Simulation summary

An In atom (bonded to 6 O; 2.84 Å from the defect) at interstitial H (charge -1; as H on metal; nearest metals In at 1.8 Å, Ga at 2.1 Å, Ga at 2.6 Å, Ga at 2.8 Å and Ga at 2.8 Å) in amorphous InGaZnO4 (cooled at 3 K/ps) was studied in DFT-r2SCAN (remark: not checked against measurements; a learned potential made the glass; usually not the lowest form at this charge; includes a lasting rearrangement of the glass; without the cell's charged background, about 0.2 eV higher per unit of positive charge; with the core hole its sign may differ), where its initial-state In 1s binding-energy shift (relative to its element's mean in the defect-free film) equals 0.58 eV and its initial-state In 1s binding-energy shift (relative to the same atom without the defect) equals 0.04 eV.
An In_C center in zinc-blende silicon carbide (charge state +2, 3 unpaired electrons, free-carrier scattering neglected) was studied in PBEsol (partly with r2SCAN force constants) + T-matrix and Boltzmann transport (remark: the same calculation in r2SCAN missed its lab check on dopants that give free carriers; the defect's scattering is probably a little low; leaves out scattering by the defect's spin or reorientation; may not be converged in the phonon mesh; rough, as it's largely extrapolated to long waves; from a small supercell, whose images affect the defect strongly), where its lattice thermal conductivity at 300 K (1e21 defects/cm³) equals 46.8 W/(m K).
Within RPBE ΔSCF on r2SCAN+rVV10 geometries, a Cl atom (in Cl3MoO; bonded to Mo, and to 2 Mo of the surface; one of 2 alike) of the adsorbed product of the step MoOCl4 → MoOCl3* + Cl* on clean (110) surface of molybdenum (adsorbed at an areal density of 0.89/nm²) (remark: not checked against measurements; the product may have lower forms) is found to have a core-level Cl 2p3/2 binding-energy shift (relative to Cl bonded to Mo in gaseous MoOCl4, after adding the adsorbate-free surface's work function) of -2.04 eV.
Within LAK on r2SCAN geometries, a Zn atom (neighbours O at 1.92, 1.96, 1.99 and 2.04 Å; nearest metal Zn at 2.62 Å; 2.15 Å from the defect) at an O vacancy (charge +1; the missing O was bonded to 1 In and 3 Zn; nearest metals In at 1.9 Å, Zn at 2.2 Å, Zn at 2.5 Å, Zn at 2.5 Å and In at 3.3 Å) in amorphous In-Zn-O with In:Zn = 1:3 (remark: not checked against measurements; a learned potential made the glass; it may ionize in a larger cell; the isotropic part lacks core polarization; this form is never the stable one in HSE06) is found to have an isotropic ⁶⁷Zn hyperfine coupling of 5.4 MHz, a principal ⁶⁷Zn hyperfine value (smallest in size) of 2.1 MHz, a principal ⁶⁷Zn hyperfine value (middle in size) of 5.6 MHz and a principal ⁶⁷Zn hyperfine value (largest in size) of 8.4 MHz.